Simulation summary

* V₃Ru₂ (P4/mmm): PBEsol (remark: without LO-TO splitting) highest zone-center phonon frequency 322 cm⁻¹
* V₃SiC (Cmcm): PBEsol (remark: without LO-TO splitting) highest zone-center phonon frequency 749 cm⁻¹
* BaYCo₄P₄ (P4/mmm): PBEsol (remark: without LO-TO splitting) highest zone-center phonon frequency 385 cm⁻¹
* PtSbSe (P3m1): PET-OMat-S (machine-learned potential) (remark: without LO-TO splitting) highest zone-center phonon frequency 168 cm⁻¹
* BaLa₅Sb₆ (C2/m): PBEsol (remark: without LO-TO splitting) highest zone-center phonon frequency 147 cm⁻¹
* Sc₂Ga₃AlN₆ (Cmmm): PET-OMat-S (machine-learned potential) (remark: without LO-TO splitting) highest zone-center phonon frequency 701 cm⁻¹
* BaAg₂AlSe₄ (I222): PET-MAD-S 1.6 (machine-learned potential) (remark: doubtful; without LO-TO splitting) highest zone-center phonon frequency 347 cm⁻¹
* TiVMoCo (P4mm): PBEsol (remark: without LO-TO splitting) highest zone-center phonon frequency 321 cm⁻¹
* Pb₃S₂Te (C2/c): MACE-MPA-0 (machine-learned potential) (remark: without LO-TO splitting) highest zone-center phonon frequency 187 cm⁻¹
* V₄Co₅ (I4/mmm): MEAM (force field) (remark: without LO-TO splitting) highest zone-center phonon frequency 240 cm⁻¹
* Y₂Pt₆Si (R3̄m): PBEsol (remark: without LO-TO splitting) highest zone-center phonon frequency 459 cm⁻¹
* FeCo₄Ni (P3m1): PBEsol (remark: without LO-TO splitting) highest zone-center phonon frequency 292 cm⁻¹
* Ta₃W₄Mo (P4/mmm): EAM (force field) (remark: without LO-TO splitting) highest zone-center phonon frequency 201 cm⁻¹
* ScPtNiGa (P6̄m2): PBEsol (remark: without LO-TO splitting) highest zone-center phonon frequency 263 cm⁻¹
* FePdSb₄ (P2₁/c): PBEsol (remark: without LO-TO splitting) highest zone-center phonon frequency 291 cm⁻¹
* Ta₈Ag (I4/mmm): EAM (force field) (remark: without LO-TO splitting) highest zone-center phonon frequency 160 cm⁻¹